DFT results

Formula  Symmetry  System  Functional  Remark  Result
LiNi2  Fd-3m  -  LDA  -  lowest zone-center optical phonon frequency (negative if imaginary) 101.3 cm-1
Nb4VCo5  P4/mmm  -  SevenNet-l3i5 (machine-learned potential)  -  lowest zone-center optical phonon frequency (negative if imaginary) 36.79 cm-1
CaAg2Al  P63/mmc  -  PET-OMAD-S (machine-learned potential)  -  lowest zone-center optical phonon frequency (negative if imaginary) -154.0 cm-1
Pd2NiIn  P4/mmm  -  HSE  -  lowest zone-center optical phonon frequency (negative if imaginary) 119.1 cm-1
ReRuFeAl  F-43m  -  GGA-PBEsol  -  lowest zone-center optical phonon frequency (negative if imaginary) 133.4 cm-1
LiAg4  Immm  -  GGA-PBEsol  -  lowest zone-center optical phonon frequency (negative if imaginary) 49.72 cm-1
V3MoC4  P4/mmm  -  MACE-MPA-0 (machine-learned potential)  -  lowest zone-center optical phonon frequency (negative if imaginary) 121.7 cm-1
Bi2Se3S  Cm  -  SevenNet-0+D3(BJ) (machine-learned potential)  -  lowest zone-center optical phonon frequency (negative if imaginary) 22.42 cm-1
CrCo4Ga3  P4/mmm  -  LDA  -  lowest zone-center optical phonon frequency (negative if imaginary) 105.8 cm-1
VPd3  Pm-3m  -  GGA-PBEsol  -  lowest zone-center optical phonon frequency (negative if imaginary) 143.2 cm-1
NiMo8  I4/mmm  -  PET-OMat-S (machine-learned potential)  -  lowest zone-center optical phonon frequency (negative if imaginary) 85.64 cm-1
Ag2CdZrSSe3  Amm2  -  MACE-MPA-0 (machine-learned potential)  -  lowest zone-center optical phonon frequency (negative if imaginary) 12.42 cm-1
Ca2FePbO6  I4/m  -  GGA-PBEsol  not the ground state  lowest zone-center optical phonon frequency (negative if imaginary) -154.5 cm-1
C14H10Cl4FeO2S7  P-1  at 4 GPa  rVV10  doubtful: the cell isn't fully relaxed  lowest zone-center optical phonon frequency (negative if imaginary) 33.20 cm-1
HfPt6Al  Amm2  -  MACE-MPA-0 (machine-learned potential)  -  lowest zone-center optical phonon frequency (negative if imaginary) 37.39 cm-1
WTaPd4  P4/mmm  -  EAM (force field)  doubtful: it relaxed to a cell whose proportions differ from the given one's by over 8%  lowest zone-center optical phonon frequency (negative if imaginary) 40.69 cm-1
C3H20N4O10  Fmm2  -  PET-OMat-S+D3(BJ) (machine-learned potential)  -  lowest zone-center optical phonon frequency (negative if imaginary) 43.12 cm-1
UIr3B2  P6/mmm  under uniaxial strain of +1.5% in the [0001] direction  r²SCAN  doubtful  lowest zone-center optical phonon frequency (negative if imaginary) 56.27 cm-1
TiBi2AlO6  R3  -  MACE-MPA-0 (machine-learned potential)  -  lowest zone-center optical phonon frequency (negative if imaginary) 72.33 cm-1
Lu3NbO7  Cmcm  -  r²SCAN  -  lowest zone-center optical phonon frequency (negative if imaginary) -91.43 cm-1; average high-frequency dielectric constant 4.679; direction-averaged n(0) 2.163
Pt4AuNi5  P4/mmm  -  PET-OMat-S (machine-learned potential)  -  lowest zone-center optical phonon frequency (negative if imaginary) 42.55 cm-1
TiAgCu2  Pmm2  -  SevenNet-0 (machine-learned potential)  -  lowest zone-center optical phonon frequency (negative if imaginary) 59.04 cm-1
CuZnHgBS4  I-4  -  PET-OMAD-S (machine-learned potential)  -  lowest zone-center optical phonon frequency (negative if imaginary) 52.49 cm-1
BaSrAu3Pb4As  Pmm2  -  SevenNet-0 (machine-learned potential)  -  lowest zone-center optical phonon frequency (negative if imaginary) -27.99 cm-1